First-principles data

InSe on GeI2 by HSE06 with r2SCAN's spin-orbit shift -> calculated band gap of the bottom layer 2.66 eV, calculated band gap of the top layer 2.39 eV
PdSe2O5 [No. 15] by r2SCAN+rVV10 -> density 4.98 g cm⁻³, energy relative to the most stable decomposition products -9 meV per atom, cohesive energy 3.74 eV/atom
MoTe2 (0001) (P63/mmc) with a CuNbO3 (021) (C2/m) overlayer by r2SCAN+rVV10 -> work per unit area to separate the interface into two free surfaces 0.338 J/m^2, minimum distance across the interface d_min 2.91 Å, interfacial dipole shift 0.345 eV
YCuO2 (11-22) (P63/mmc) with a CoGa3 (001) (P42/mnm) overlayer by r2SCAN+rVV10 -> minimum distance across the interface d_min 1.84 Å, interfacial dipole shift 0.765 eV
Li2S (110) (Fm-3m) with a XeF4 (10-2) (P21/c) overlayer by r2SCAN+rVV10 -> work per unit area to separate the interface into two free surfaces 4.57 J/m^2, minimum distance across the interface d_min 1.69 Å, interfacial dipole shift 2.00 eV
I4/mmm TiAl3(101) on P-4m2 HgCdTe2(001) [zincblende (100)] by r2SCAN+rVV10 with HSE06 band edges (remark: this method failed a lab check: a barrier's change between two metals on one substrate) -> electron injection barrier -0.287 eV, hole injection barrier 0.719 eV
BaSiO3 (001) (P212121) with a C (0001) (P63/mmc) overlayer by r2SCAN+rVV10 (remark: this method failed a lab check: work of separation) -> work per unit area to separate the interface into two free surfaces 0.352 J/m^2
P4/mmm MnIr(101) on P63/mmc Ti2AlC(0001) by r2SCAN+rVV10 -> work per unit area to separate the interface into two free surfaces 5.27 J/m^2, minimum distance across the interface d_min 2.52 Å
La3Ir/HfO2 interface by r²SCAN (remark: a learned potential made the glass) -> separated-electrode WF 2.66 eV
P63/mmc Hf(0001) on Fd-3m C(111), fit 3 by r2SCAN+rVV10 -> minimum distance across the interface d_min 2.21 Å
Bi4Se3S3 [No. 26] by r2SCAN+D4 -> ΔHf -0.43 eV/atom
ZnSnF6 (01-12) (R-3) grown on SiO2 (10-10) (P3221) by r2SCAN+rVV10 with HSE06 band edges -> barrier height for electrons going from the substrate to the film -2.48 eV